Computed values

cyclo[C(CH(CH3)2)CHCHC(CH3)(O)CHCH] adsorbed on Ru(10-11); rev-vdW-DF2; shortest bond from adsorbate C to surface Ru: 2.12 Å; shortest bond from adsorbate O to surface Ru: 2.08 Å; longest C-C bond length within the adsorbate: 1.54 Å; C-O bond length within the adsorbate: 1.48 Å